Calculated properties

Formula & Space group & Case & Theory & Remark & Result \\
\hline
OH-functionalized amorphous InGaZnO$_4$ (6.9 groups/nm²) & - & reaction O-H* + W(NtBu)2(NMe2)2 → O-W(NtBu)2(NMe2)* + HNMe2 (first ligand exchange), 1.16 nm² cell & HSE06-D3(BJ)//r2SCAN+rVV10 & r2SCAN+rVV10 missed its lab check on barriers; one patch of a glass that a learned potential made & overall barrier (largest rise from any state to a later one, desorption included) 0.51 eV \\
isolated Ir adatom on strained Pt(111) (in-plane ε$_{xx}$ = ε$_{yy}$ = −3%) & - & - & RPBE & not checked against measurements & hopping diffusion barrier in the easiest direction 0.206 eV \\
borophosphosilicate glass with three B and two P to 14 Si (modelled as Si28B6P4O75) & - & reaction P-O + HBr → P-Br + H-O of one molecule with one P-O bond, at one 1.56 Å bond picked for a low transition state, with the attacked P bonded to 4 O, and the leaving O to 1 B and 1 P at an angle of 110° to the bond & r2SCAN+rVV10 & the glass is a bond-switching model; other bonds change too; the molecule is no longer intact at the start; includes a lasting rearrangement of the glass & zero-point correction to the energy of the molecule beside the bond before it reacts (relative to the free gas and the empty glass) 0.05 eV \\
interstitial H in the near-interface region of the Al$_2$O$_3$/Al$_{0.25}$Ga$_{0.75}$N(0001) system & - & 4.8 Å into the amorphous Al2O3 from interface 1, the Ga face, (0001), of Al0.25Ga0.75N against Al2O3, bonded to 1 O at charge +1, bonded to 1 Al at charge -1, Fermi level at the VBM of Al0.25Ga0.75N, against H2 molecules & DFT-HSE06 & one site in one model; the H stays a proton, with its electrons on the stack's own atoms; not checked against measurements & formation energy (charge 0) 1.95 eV \\
uncoated beta-Ga$_2$O$_3$(010) & - & ordered monolayer of the thiol C18H38S (R-SH → RS* + H*, R = octadecyl, H* on a surface anion), 4.37 molecules per nm², 3 per cell & BEEF-vdW on rev-vdW-DF2 geometries & not checked against measurements; the uncoated surface has a lower, rebuilt form & reaction energy per molecule (from the uncoated surface and the gas, negative if favourable) -2.79 eV \\
alpha-Al$_2$O$_3$ & - & substitutional platinum on the aluminum site, net spin 2 μB at charge -1 and 1 μB at charge -2 & DFT-r2SCAN & one charge is never the lowest (negative U); from an extrapolated curve; such barriers missed their lab check, and real ones can be far lower & classical capture barrier from the configuration-coordinate curves (hole capture at charge -2) 1.39 eV \\
Ga-Zn-O in the amorphous phase (Ga:Zn at. ratio 5:1) & - & O atom (bonded to 1 Ga and 2 Zn; 3.92 Å from the defect) at an O vacancy (charge +2; the missing O was bonded to 2 Ga and 1 Zn; nearest metals Ga at 2.0 Å, Ga at 2.1 Å, Zn at 2.5 Å, Ga at 3.6 Å and Zn at 3.7 Å) & LAK on r2SCAN geometries & such values missed their lab check; a learned potential made the glass & quadrupole coupling C_Q of ¹⁷O 4.23 MHz \\
aqueous conversion of H$_3$PO$_4$ and GeH(OH)(SiH$_3$)$_2$ into H$_2$O and P(O)(OH)$_2$(OGeH(SiH$_3$)$_2$) & - & undissociated molecules at 1 mol/L in pure water, no explicit solvent & PBE0-D3(BJ)/SMD//B3LYP-D4 & checked against only a few measurements & Gibbs energy of reaction at 25 °C -13.7 kJ/mol \\
elementary step Al(CH$_3$)F* + * → AlF* + CH$_3$* on Rh(100) & - & - & harmonic transition-state theory on r2SCAN+rVV10//rev-vdW-DF2 & the same calculation in rev-vdW-DF2 missed its lab check on barriers; no saddle was found on the path & log10 of the forward rate constant in s⁻¹ (200 °C) 12.9; log10 of the forward rate constant in s⁻¹ (300 °C) 13.0; log10 of the forward rate constant in s⁻¹ (400 °C) 13.1; log10 of the backward rate constant in s⁻¹ (300 °C, per site at unit coverages) 8.3 \\
thermal RhSi ALD (first pulse: Rh(C5H5)(C2H4)2, second pulse: SiH$_2$I$_2$, substrate: Si-terminated RhSi(011), prototype: MnP, axes: b < a < c) & - & doses: 10 Pa for 2 s then 100 Pa for 10 s, with 5 s purges & a mean-field microkinetic model on r2SCAN+rVV10//rev-vdW-DF2 (worse than guessing on published processes) & this model missed its lab check; the model has no sink for the precursor's carbon, so any that stays limits growth; some by-products' volatility is assumed; self-limited growth, with solid C favoured & net Si growth per cycle (400 °C) 2.0 atoms/nm² \\
substitutional zinc (Zn_Hf) near the interface in an amorphous HfO$_2$-on-InGaZnO$_4$ stack, both layers amorphous & - & 5.5 Å into the amorphous HfO2 from interface 2, at a site bonded to 7 O & HISS & one site in one model; involves a charge at which the stack's own anions bond to each other; the same calculation in HSE06 missed its lab check & effective correlation energy U (charge -1) -1.24 eV \\
carbon-doped oxide (SiCOH) with one CH3 per Si (amorphous Si$_{22}$C$_{22}$O$_{33}$H$_{66}$ model) & - & reaction Si-CH3 + H2S → Si-SH + CH4 of one molecule with one Si-CH3 bond, at one 1.85 Å bond picked for a low product, with the attacked Si bonded to 2 O and 2 C, and the leaving C to 3 H and 1 Si at angles of 111°, 111° and 112° to the bond, with the molecule beside it, before it reacts & r2SCAN+rVV10 & the glass is a bond-switching model & distance from the attacked Si to the leaving C 1.85 Å; distance from the attacked Si to the molecule's S 4.94 Å; distance from the molecule's S to the transferred H 1.34 Å; distance from the leaving C to the transferred H 5.01 Å \\
F-covered GaAs(110) at a coverage of 17.7 F atoms/nm², starting from the clean surface & - & 1.35 nm² cell & r2SCAN+rVV10 & a rebuilt layer, which a real surface needn't reach; from a provisional projection & mean ICOHP of the intact back bonds to As before the modification (surface Ga bonded to 1 F of the added atoms) -4.89 eV; mean ICOHP of the intact back bonds to As after the modification (surface Ga bonded to 1 F of the added atoms) -5.01 eV \\
ZnO:As (P63mc, [As] = 1.2×10²¹ cm⁻³, 2.78% of Zn sites) & - & periodic array of neutral dopants, at the undoped r2SCAN lattice, site symmetry m, no spin-orbit coupling & TASK on r2SCAN geometries & not checked against measurements; another form is close in energy, and other methods may prefer it & dopant scattering potential for electrons (rms matrix element times cell volume, between states 0.60 Å⁻¹ apart and 1.05 eV from the band edge) 140 eV Å³ \\
the reactant complex of the gas-phase protolysis Pt(CH3)Cp(OH)2 + H2O → PtCp(OH)3 + CH4 & - & singlet & ωB97X-D3(BJ) & - & Pt-C distance (bond that the reaction breaks) 2.04 Å; Pt-C Mayer bond order (bond that the reaction breaks) 0.92; H-O distance (bond that the reaction breaks) 0.99 Å; H-O Mayer bond order (bond that the reaction breaks) 0.96; Pt-O distance (bond that the reaction forms) 3.65 Å; Pt-O Mayer bond order (bond that the reaction forms) 0.03 \\
MoN & #62 & migration of the iridium interstitial, axes b < c < a & PBEsol on r2SCAN geometries & not checked against measurements; the perfect host can distort, which makes this less sure & migration barrier (along [010]) 2.46 eV; migration barrier (within the (100) plane) 2.77 eV; migration barrier (in all three dimensions) 3.26 eV; solution energy at the highest saddle (against bulk Ir) 10.58 eV \\
wurtzite AlN & - & complex of substitutional gallium on the aluminum site and substitutional magnesium on the aluminum site, charge 0, spin 1/2, about Cs symmetry, nucleus: N with 4 Al at 1.89 to 1.90 Å, 2.9 Å from the atom with the most spin, mean of 2 alike & r2SCAN on HSE06 geometries & - & quadrupole coupling eQVzz/h of ¹⁴N 0.33 MHz; net spin on the atom (in its Voronoi cell) 0.057 electrons \\
gaseous ZnMe(OSiH3) & - & name: methyl(siloxo)zinc & binary-encounter-Bethe (BEB) theory on Hartree-Fock orbitals with an ωB97M-V threshold & this method missed its lab check & peak total electron-impact ionization cross section 10.9 Å² \\
β-Si3N4(0001) with 6.0 NH2 and 6.0 NH per nm² & - & band of the symmetric C-H stretch of CH2 bonded to C and N (mixed with the symmetric C-H stretch of CH3 bonded to N; one mode per cell) at the reacting site before the step N-Hf(NH2)(NEtMe)2* + NH3 → N-Hf(NH2)2(NEtMe)* + HNEtMe (earlier: Hf(NEtMe)4 binds at N-H and loses NEtMe as HNEtMe, then NH3 replaces the grafted group's NEtMe with NH2, releasing HNEtMe), 1.5 nm² cell & rev-vdW-DF2 & not checked against measurements & infrared intensity (per cell, field normal to the surface) 0.0 km/mol \\
initially bare W(110), after adsorbing 4.7 N per nm² & - & 0.85 nm² cell & r2SCAN+rVV10 & this method missed its lab check on level shifts & work function 5.24 eV; change in work function from the unmodified surface 0.30 eV \\
the reactant complex of the gas-phase ligand exchange WOF4 + Al(CH3)2Cl → WOClF3 + Al(CH3)2F & - & singlet & PBE0-D3(BJ)//ωB97X-D3(BJ) (ωB97X-V for some structures) & not checked against measurements & enthalpy at 298 K relative to the separated reactants -71.5 kJ/mol \\
NH$_2$/OH/NH-terminated a-Si$_2$N$_2$O (1.7, 3.4 and 3.4 groups/nm², respectively) & - & etch step (*N)(*O)2SiF + HF(g) + HF(g) → (*N)(*O)SiF2 + *OH + HF(g) (HF breaking the Si-O back bond, with a second HF as the proton's relay), at the Si that starts bonded to F at 1.59, O at 1.62, O at 1.62 and N at 1.70 Å, whose 1.62 Å bond breaks, 1.18 nm² cell & HSE06-D3(BJ)//r2SCAN+rVV10 & not checked against measurements; one patch of a glass that a learned potential made; one site of one small amorphous model; the surface is metastable, as it has a lower form & co-adsorption energy of both molecules before reaction (negative if bound) -1.41 eV \\
clean (100) facet of the cubic polymorph of TaN (distorted structure) & - & Si atom (bonded to 3 Cl, and to N of the surface) of intact adsorbed Si2Cl6, coverage 0.65 per nm² & r2SCAN ΔSCF on r2SCAN+rVV10 geometries & its lab check passed, but had no case like this; the thin slab distorts; the surface is metastable, as it has a lower form; partly dissociated, with a bond stretched by over 18%; the slab is probably too thin, so it may be 0.4 eV off & core-level Si 2p3/2 binding energy (from the Fermi level, calibrated to one measured line) 100.93 eV \\
RuSi & #221 & In dissolved, rich limits set by the pure elements or spontaneous vacancies, ignoring other compounds & DFT-r2SCAN & not checked against measurements & equilibrium activation energy of diffusion as an interstitial, from its most stable site (Ru-rich) 9.96 eV; equilibrium activation energy of diffusion as an interstitial, from its most stable site (Si-rich) 9.69 eV \\